According to PW6B95-D3(BJ)//ωB97X-D3(BJ), gas-phase ligand exchange between Ir(acac)(CO)2 and BCl3 forming IrCl(CO)2 and BCl2OC(CH3)(CHC(CH3)(O)) (acac: acetylacetonate) (remark: not checked against measurements) has an enthalpy of the singlet transition state for step 1 of 2 relative to the separated reactants at 298 K of 1.1 kJ/mol.
According to PW6B95-D3(BJ)//ωB97X-D3(BJ), the gas-phase silylation Rh(cod)Cp + SiH4 → Rh(SiH3)(cod) + CpH (cod: 1,5-cyclooctadiene) (remark: not checked against measurements; one step's saddle wasn't found in DFT) has an enthalpy of the singlet transition state for step 2 of 2 relative to the separated reactants at 298 K of 134.7 kJ/mol.
At the CCSD(T)//ωB97X-D3(BJ) level, the metathesis reaction SiCl4 + AlH3 → SiHCl3 + AlH2Cl in the gas phase (remark: not checked against measurements) shows an enthalpy of the singlet transition state for step 1 of 2 relative to the separated reactants at 298 K of 9.4 kJ/mol.
According to ωB97M-V//ωB97X-D3(BJ), the gas-phase silylation Ir(acac)(cod) + SiH4 → Ir(SiH3)(cod) + Hacac (Hacac: acetylacetone (enol), acac: acetylacetonate, cod: 1,5-cyclooctadiene) (remark: not checked against measurements) has an enthalpy of the singlet transition state for step 2 of 2 relative to the separated reactants at 298 K of 77.7 kJ/mol.
At the PW6B95-D3(BJ)//ωB97X-D3(BJ) level, the gas-phase conversion of IrCl(CO)3 to Ir(SiH3)(CO)3 via silylation by SiH4 with release of HCl (remark: not checked against measurements) shows an enthalpy of the singlet transition state for step 1 of 2 relative to the separated reactants at 298 K of 42.7 kJ/mol.
At the r²SCAN-D4//ωB97X-D3(BJ) level, the gas-phase oxidative addition MoCl4 + H2 → MoH2Cl4 (remark: the same calculation in ωB97M-V missed its lab check on activation energies; part of the path wasn't followed, so the barrier may be higher) shows a relative enthalpy ΔH of the singlet TS at 298 K (separated reactants as zero) of 179.1 kJ/mol.
At the ωB97M-V//ωB97X-D3(BJ) level, the gas-phase reaction Hf(CH3O)3Cp + HOSiH2OSiH2OH → Hf(OSiH2OSiH2OH)(CH3O)3 + CpH (path: direct proton transfer from the second OH; second reactant: a molecular model of a pair of neighbouring silanols; surface modeled: silica) (remark: not checked against measurements) shows an enthalpy of the singlet transition state for step 1 of 2 relative to the separated reactants at 298 K of -9.7 kJ/mol.
At the ωB97M-V//ωB97X-D3(BJ) (ωB97X-V for some structures) level, the gas-phase reaction WCl5 + Si(NH2)4 → W(NHSi(NH2)3)Cl4 + HCl (second reactant: a molecular model of an amino group; surface modeled: silicon nitride) (remark: not checked against measurements; another of the model's groups binds in the highest saddle, which may lie too low; a far lower saddle may exist; strong spin-orbit coupling is left out) shows a transition-state enthalpy at 298 K (relative to the separated reactants, doublet path, step 1 of 2) of -22.6 kJ/mol.
According to ωB97M-V//ωB97X-D3(BJ), the gas-phase ligand exchange Ir(MeCp)(cod) + AlH3 → IrH(cod) + AlH2(MeCp) (cod: 1,5-cyclooctadiene) (remark: not checked against measurements; one step's saddle wasn't found in DFT) has an enthalpy of the singlet transition state for step 1 of 2 relative to the separated reactants at 298 K of 30.5 kJ/mol.
At the ωB97M-V//ωB97X-D3(BJ) level, the insertion channel of the gas-phase SiF2 + MoO2Br2 reaction leading to MoO2(SiBrF2)Br (remark: this method missed its lab check on activation energies; a lower saddle may exist; part of the path wasn't followed, so the barrier may be higher) shows a relative enthalpy ΔH of the singlet TS at 298 K (separated reactants as zero) of 5.8 kJ/mol.
At the r²SCAN-D4//ωB97X-D3(BJ) level, the gas-phase ligand exchange Ni(CH2CHCH2)Cp + Al(CH3)3 → Ni(CH2CHCH2)(CH3) + Al(CH3)2Cp (remark: not checked against measurements) shows an enthalpy of the singlet transition state for step 1 of 2 relative to the separated reactants at 298 K of 36.6 kJ/mol.
At the PBE0-D3(BJ)//ωB97X-D3(BJ) level, the gas-phase ligand exchange Mo(N(CH3)2)4 + BH3 → MoH(N(CH3)2)3 + BH2N(CH3)2 (remark: not checked against measurements) shows an enthalpy of the singlet transition state for step 2 of 2 relative to the separated reactants at 298 K of -94.8 kJ/mol.